Computed values

Cu2 Hf1 S1 Se2 in C2/m, monoclinic by rSCAN -> mean atomic volume 20.2 Å³ per atom